Computed values

Task: estimate the r²SCAN+rVV10 result for CsCu3S2 (space group P-3m1).
Answer: bulk modulus K 21 GPa

Task: estimate the r2SCAN meta-GGA result for monoclinic Y2Ru2CP2 (space group C2/m).
Answer: bulk modulus K 137 GPa

Task: estimate the r2SCAN meta-GGA result for cubic MgNiPdSn intermetallic (space group F-43m).
Answer: bulk modulus K 127 GPa

Q: What does r2SCAN meta-GGA give for orthorhombic calcium copper oxide CaCu2O3 (space group Pmmn)?
A: The bulk modulus K is 74 GPa.

Task: estimate the r2SCAN meta-GGA result for rhombohedral Zr2CN (space group R-3m).
Answer: bulk modulus K 247 GPa

Task: estimate the r2SCAN meta-GGA result for orthorhombic yttrium palladium oxide YPd3O6 (space group Cmmm).
Answer: bulk modulus K 195 GPa

Q: What does r²SCAN+U give for tetragonal manganese molybdenum oxide Mn2MoO6 (space group P42/mnm)?
A: The bulk modulus K is 187 GPa.

Q: What does r2SCAN meta-GGA give for monoclinic ZnTiSiO5 (space group Cc)?
A: The bulk modulus K is 133 GPa.

Task: estimate the r2SCAN meta-GGA result for Ga4AsP3 (space group P-43m).
Answer: bulk modulus K 84 GPa

Q: What does r²SCAN+rVV10 give for tetragonal ordered Mg0.5Zn0.5Te (space group I-42d)?
A: The bulk modulus K is 45 GPa.

Q: What does r2SCAN meta-GGA give for monoclinic AgS2O6F2 (space group P21/c)?
A: The bulk modulus K is 18 GPa.

Q: What does r2SCAN meta-GGA give for orthorhombic sodium palladium sulfide Na2PdS2 (space group Cmc21)?
A: The bulk modulus K is 44 GPa.

Q: What does r2SCAN meta-GGA give for Co4SnSb12 (space group Im-3)?
A: The bulk modulus K is 91 GPa.

Task: estimate the r²SCAN+rVV10 result for monoclinic AsP2 (space group C2/m).
Answer: bulk modulus K 25 GPa

Q: What does r2SCAN meta-GGA give for orthorhombic strontium silver zinc germanide SrAgZn2Ge (space group Imm2)?
A: The bulk modulus K is 64 GPa.

Q: What does r2SCAN meta-GGA give for orthorhombic Ca2NiCu2 intermetallic (space group Immm)?
A: The bulk modulus K is 61 GPa.

Task: estimate the r2SCAN meta-GGA result for orthorhombic Zr3Ir2PdZn2Al (space group Amm2).
Answer: bulk modulus K 158 GPa

Q: What does r2SCAN meta-GGA give for orthorhombic Ba3In2Sn2 intermetallic (space group Immm)?
A: The bulk modulus K is 32 GPa.

Task: estimate the r2SCAN meta-GGA result for tetragonal Y2RuPt3Al4 intermetallic (space group P-4m2).
Answer: bulk modulus K 138 GPa

Q: What does r2SCAN meta-GGA give for orthorhombic niobium zinc carbide Nb3ZnC (space group Cmcm)?
A: The bulk modulus K is 197 GPa.

Q: What does r²SCAN+rVV10 give for Cs2SiSe3 (space group C2/m)?
A: The bulk modulus K is 16 GPa.

Task: estimate the r2SCAN meta-GGA result for orthorhombic vanadium molybdenum boride V3MoB4 (space group Pmm2).
Answer: bulk modulus K 298 GPa

Q: What does r2SCAN meta-GGA give for cubic Y6Zn23 intermetallic (space group Fm-3m)?
A: The bulk modulus K is 84 GPa.

Q: What does r2SCAN meta-GGA give for monoclinic hafnium zirconium nitride HfZr5N5 (space group C2/m)?
A: The bulk modulus K is 233 GPa.

Q: What does r2SCAN meta-GGA give for hexagonal calcium bismuth oxide Ca5Bi3O12 (space group P-62m)?
A: The bulk modulus K is 107 GPa.

Task: estimate the r2SCAN meta-GGA result for trigonal La3Ga5SiO14 (space group P3).
Answer: bulk modulus K 96 GPa

Q: What does r2SCAN meta-GGA give for Sr3ZnPdO6 (space group R-3c)?
A: The bulk modulus K is 120 GPa.

Task: estimate the r2SCAN meta-GGA result for orthorhombic Na2Pd(NO2)4 (space group Pna21).
Answer: bulk modulus K 26 GPa

Task: estimate the r2SCAN meta-GGA result for monoclinic copper titanium sulfide Cu2TiS3 (space group C2/m).
Answer: bulk modulus K 66 GPa

When MgGa2O4 (spinel, Fd-3m) is measured, the bulk modulus is 192 GPa (single crystal, 298 K, derived from measured elastic stiffnesses).
Q: What does r2SCAN meta-GGA give for monoclinic magnesium gallium oxide MgGa2O4 (space group Cm)?
A: The bulk modulus K is 191 GPa.

Q: What does r2SCAN meta-GGA give for C14 TbMg2?
A: The bulk modulus K is 44 GPa.

Q: What does r2SCAN meta-GGA give for monoclinic Ca3Cu2Ga4 intermetallic (space group C2/m)?
A: The bulk modulus K is 52 GPa.